First-principles data

DFT-LDA gives MoZr₂SnS₈ (P3m1) an enthalpy of formation of -1.21 eV/atom.